Task: estimate the transition-state theory on optB88-vdW//r2SCAN+rVV10 result for the reaction O-H* + Ru(chd)(CO)3 → O-Ru(CO)3(chd·H)* (Ru(chd)(CO)3 = tricarbonyl(1,3-cyclohexadiene)ruthenium) at a full inhibitor layer of bis(dimethylamino)dimethylsilane (bound by SiMe2(NMe2)2 + H* → SiC4H12N* + C2H7N; 2.1 per nm²) on amorphous SiO2 with 4.1 OH per nm² (1.45 nm² cell, gas at 10 Pa) (remark: not checked against measurements; from a constrained structure, not a true saddle; one patch of a glass that a learned potential made; the final products' energy is unknown; the slab has a lower form; with estimated vibrations).
Answer: log10 of the net rate per site in s⁻¹, ignoring competing reactions (150 °C) -43.6, log10 of the net rate per site in s⁻¹, ignoring competing reactions (250 °C) -35.6 and log10 of the net rate per site in s⁻¹, ignoring competing reactions (350 °C) -30.2